Simulation summary

Calculations on a free-standing (110) slab of tetragonal (P42/nmc) HfO2 with 8 cation layers (indexed on a 3.6 × 3.6 × 5.2 Å cell, in-plane lattice relaxed, with areas as cut, bare) with r2SCAN on r2SCAN+rVV10 geometries (remark: not checked against measurements) yield a surface energy γ (mean of both faces) of 1.8 J m-2, a ΔE vs. bulk monoclinic (P21/c) of 515.1 meV per cation, an energy of the parent bulk crystal relative to the bulk monoclinic (P21/c) phase of 147.5 meV per cation and a magnitude of the vacuum potential step across the slab of 0.02 eV. With r2SCAN on r2SCAN+rVV10 geometries, we obtain for a surface Si atom (bonded to 4 Ni, and to O of the adsorbate; level with the adsorbate-free surface's top heavy atom) beside reacted N2O (split into N2 (on Ni) and O (on Si)) on clean NiSi(010) (Pnma setting, b the shortest axis) (coverage 0.89 per nm²) (remark: the thin slab distorts; the surface is metastable, as it has a lower form; other products may be lower) a ground-state Bader charge of Si of 1.14 e and a final-state Bader charge of Si, including the core-hole charge of 0.52 e.